First-principles data

r²SCAN run on ZnTe (F-43m) finished: highest Γ-point phonon frequency including LO-TO splitting = 203 1/cm, zone-centre longitudinal optic mode frequency = 203 1/cm [expt.: zone-centre LO phonon = 210 cm⁻¹ (low temperature, from phonon peak separation, cathodoluminescence phonon replicas)]
BLYP run on xenotime TbPO4 finished: highest Γ-point phonon frequency including LO-TO splitting = 1112 1/cm
PBE+D3 run on K4Nb6O17 (Pna2_1) finished: highest Γ-point phonon frequency including LO-TO splitting = 917 1/cm
BLYP run on rock-salt KCl finished: highest Γ-point phonon frequency including LO-TO splitting = 190 1/cm, zone-centre longitudinal optic mode frequency = 190 1/cm [expt.: zone-centre LO phonon = 211 cm⁻¹ (at 77 or 295 K)]
GGA-PBE run on scheelite-type CaWO4 finished: highest Γ-point phonon frequency including LO-TO splitting = 892 1/cm
GGA-PBE run on zinc-blende CuBr finished: highest Γ-point phonon frequency including LO-TO splitting = 145 1/cm, zone-centre longitudinal optic mode frequency = 145 1/cm [expt.: zone-centre LO phonon = 165 cm⁻¹ (zincblende)]
RPBE run on rock-salt CrN (remark: the same as without the splitting, since it is a metal in RPBE) finished: highest Γ-point phonon frequency including LO-TO splitting = 505 1/cm
PBEsol, harmonic, on the crystal relaxed again in that run on tetragonal spinel Mn3O4 finished: highest Γ-point phonon frequency including LO-TO splitting = 621 1/cm
r2SCAN+rVV10 run on calcite-type FeBO3 (remark: with HSE06's ε∞) finished: highest Γ-point phonon frequency including LO-TO splitting = 1392 1/cm
HSEsol run on ZnAl2O4 spinel (Fd-3m) finished: highest Γ-point phonon frequency including LO-TO splitting = 850 1/cm
BLYP run on cubic perovskite KCoF3 finished: highest Γ-point phonon frequency including LO-TO splitting = 447 1/cm
r2SCAN+rVV10 run on monoclinic KYbW2O8 (remark: with HSE06's ε∞) finished: highest Γ-point phonon frequency including LO-TO splitting = 951 1/cm
r2SCAN+D3 run on bromellite (BeO) finished: highest Γ-point phonon frequency including LO-TO splitting = 1123 1/cm [expt.: zone-centre LO phonon = 32.7 THz, or 1090 cm⁻¹]
r2SCAN0 run on cubic BAs (F-43m) finished: highest Γ-point phonon frequency including LO-TO splitting = 731 1/cm, zone-centre longitudinal optic mode frequency = 731 1/cm [expt.: zone-centre LO phonon = 714 cm⁻¹ (zinc blende, Raman scattering)]
revPBE run on wurtzite GaN (P63mc) finished: highest Γ-point phonon frequency including LO-TO splitting = 686 1/cm [expt.: zone-centre LO phonon = 92 meV (approximate)]
HSE06+D3 run on tarapacaite (K2CrO4) finished: highest Γ-point phonon frequency including LO-TO splitting = 1027 1/cm
r²SCAN run on orthorhombic Cs2SO4 finished: highest Γ-point phonon frequency including LO-TO splitting = 1138 1/cm
GGA-PBE run on B1 YbTe (remark: the same as without the splitting, since it is a metal in PBE) finished: highest Γ-point phonon frequency including LO-TO splitting = 111 1/cm [expt.: zone-centre LO phonon = 145 cm⁻¹ (IR)]
DFT-LDA run on double perovskite Cs2NaFeCl6 finished: highest Γ-point phonon frequency including LO-TO splitting = 302 1/cm
r2SCAN+D4 run on K3GdF6 (P21/c) (remark: with HSE06's ε∞) finished: highest Γ-point phonon frequency including LO-TO splitting = 461 1/cm
r²SCAN run on SbSeI (Pnma) finished: highest Γ-point phonon frequency including LO-TO splitting = 225 1/cm
BLYP run on B1 AgF (remark: the same as without the splitting, since it is a metal in BLYP) finished: highest Γ-point phonon frequency including LO-TO splitting = 141 1/cm [expt.: zone-centre LO phonon = 9.6 THz (NaCl structure)]
vdW-DF3-opt2 run on WTe2 (Pmn21) (remark: the same as without the splitting, since it is a metal in vdW-DF3-opt2) finished: highest Γ-point phonon frequency including LO-TO splitting = 231 1/cm
HSE06+D3 run on α-Ge finished: highest Γ-point phonon frequency including LO-TO splitting = 313 1/cm [expt.: zone-centre LO phonon = 9 THz (cubic)]
PBEsol+U run on rock-salt TmTe (Fm-3m), 4f electrons in the valence finished: highest Γ-point phonon frequency including LO-TO splitting = 141 1/cm, zone-centre longitudinal optic mode frequency = 141 1/cm [expt.: zone-centre LO phonon = 146 cm⁻¹ (IR reflectivity)]
HSE06+D3 run on Rb2ZrF6 (P-3m1) finished: highest Γ-point phonon frequency including LO-TO splitting = 590 1/cm
BLYP run on stibnite Sb2S3 (Pnma) (remark: it relaxed far from the starting structure) finished: highest Γ-point phonon frequency including LO-TO splitting = 329 1/cm
PBE0 run on rock-salt RbCl (Fm-3m) finished: highest Γ-point phonon frequency including LO-TO splitting = 166 1/cm, zone-centre longitudinal optic mode frequency = 166 1/cm [expt.: zone-centre LO phonon = 173 cm⁻¹ (NaCl structure, 80 K, inelastic neutron scattering)]
HSE06+D3 run on wulfenite (PbMoO4) (I4_1/a) (remark: D3 may have made this false) finished: highest Γ-point phonon frequency including LO-TO splitting = 930 1/cm
r2SCAN-L run on 1T-TiSe2 (remark: the same as without the splitting, since it is a metal in r²SCAN-L) finished: highest Γ-point phonon frequency including LO-TO splitting = 292 1/cm
BLYP run on ilmenite NiTiO3 finished: highest Γ-point phonon frequency including LO-TO splitting = 674 1/cm
BLYP run on RbFeMo2O8 (P-3m1) finished: highest Γ-point phonon frequency including LO-TO splitting = 912 1/cm